Simulation summary

crystal & system & theory & remark & result \\
\hline
low quartz (silicon(IV) oxide) & Ir interstitial (Ir_i), spin magnetic moments of 0 and 1 μB in charge states -1 and -2, respectively, metastable in charge state -1 & HSE & - & charge-state transition level (−/2−) referenced to the VBM 6.12 eV; charge-state transition level (−/2−) under the CBM 1.70 eV \\
rutile tin(IV) oxide & Ta interstitial (Ta_i) & DD-RSH-CAM & a lower state may be missing; spin-orbit coupling matters here, and is left out; less sure for a partly filled d or f shell; an unsure finite-size correction; the host's gap may be too wide; this method missed its lab check & charge-state transition level (5+/3+) referenced to the VBM 3.20 eV; charge-state transition level (5+/3+) under the CBM 0.94 eV \\